Simulation summary

r2SCAN+rVV10 run on stepped silicon (001)-(2×1) surface, rebonded SB edge structure, all other surface sites capped by H, reaction SiH2Cl2(g) → SiH2Cl* + Cl* (dissociative adsorption) at the two atoms of the upper terrace's last dimer (bare Si and bare Si), cell cross-section 4.73 nm² parallel to the surface finished: r(Si-Si), bond formed, in the product geometry = 2.33 angstrom, d_Cl-Si (new bond, final state) = 2.09 angstrom
RPBE//r2SCAN+rVV10 run on strained Si₀.₅Ge₀.₅(001)-(2×1):H, lattice-matched in plane to Si (−2.0%), with the reaction site excluded from the H coverage, reaction Ge2H6(g) → GeH3* + GeH3* (dissociative adsorption; GeH3 goes to the Si atom and GeH3 to the Ge atom) at the two atoms of one dimer (bare Si and bare Ge), cell cross-section 2.36 nm² parallel to the surface (remark: r2SCAN+rVV10 missed its lab check on barriers; a lower path may exist; one random arrangement of the alloy) finished: forward reaction barrier from the adsorbed state = 0.62 eV, ΔE_TS with reactants at infinite separation as reference = 0.82 eV, overall activation energy, largest rise from any state to a later one = 0.82 eV
HSE06-D3(BJ) on r2SCAN+rVV10 geometries run on bilayer of MoSSe (S-Mo-Se from the bottom) in AbA CbC stacking, atomic planes listed from the bottom, A/B/C for anions and a/b/c for cations (remark: not checked against measurements; sensitive to the layer spacing, which this method didn't relax) finished: total energy referenced to the AbA BaB-stacked structure = 23.01 meV per unit cell
r2SCAN on r2SCAN+rVV10 geometries run on amorphous SiO2, reaction Si-O + HF → Si-F + H-O of one molecule with one Si-O bond, at one 1.62 Å bond picked for a low transition state, with the attacked Si bonded to 4 O, and the leaving O to 2 Si at an angle of 128° to the bond (remark: the same calculation in r2SCAN+rVV10 missed its lab check on reaction energies; a learned potential made the glass) finished: overall reaction energy from the free gas molecule and guest-free glass to the product (negative if downhill) = -0.16 eV
LAK on r2SCAN geometries run on a-InGaZnO₄ (cooling rate 3 K/ps), Ga atom (bonded to 5 O at 1.86 to 2.07 Å), no defects, quench #4 (remark: such values missed their lab check; a learned potential made the glass) finished: ⁷¹Ga C_Q = -18.4 MHz
ωB97M-V//ωB97X-D3(BJ) run on gaseous IrOF4, name: tetrafluorooxoiridium finished: change in electronic energy from doublet to quartet = 0.22 eV
optB88-vdW//rev-vdW-DF2 run on CH₂CHCH₂* + O* -> CH₂CHCH* + OH* on Rh (211) (remark: the same calculation in rev-vdW-DF2 missed its lab check) finished: ΔE‡ from the separately adsorbed reactants = 1.72 eV
PBEsol on r2SCAN geometries run on metal-insulator-metal stack of amorphous HfO₂ and amorphous SiO₂ with TiN(001) electrodes (oxygen excess of 1.7 nm⁻²), interstitial O (2.0 Å into the amorphous HfO2 from the electrode's outer plane; nearest its centre are O at 0.0 Å, Ti at 2.0 Å and Hf at 2.1 Å) in a stack (remark: atoms' shifts narrowly missed their lab check; one small model of the interface; includes a wider rearrangement of the stack; atoms move off their sites) finished: defect-induced ΔE_B(O 1s) (initial state, one atom 2.9 Å from the defect center, lower of 2 distinct values there) = -0.45 eV, initial-state O 1s BE shift due to the defect for the atom with the higher of 2 distinct values 2.9 Å from its center = -0.26 eV, O 1s ΔBE due to the defect (initial state, single atom, r = 3.0 Å from the defect centre) = -0.20 eV, N 1s ΔBE due to the defect (initial state, single atom, r = 3.1 Å from the defect centre) = -0.02 eV, O 1s ΔBE due to the defect (initial state, single atom, r = 3.2 Å from the defect centre) = -0.02 eV, Hf 4f ΔBE due to the defect (initial state, single atom, r = 3.2 Å from the defect centre) = -0.33 eV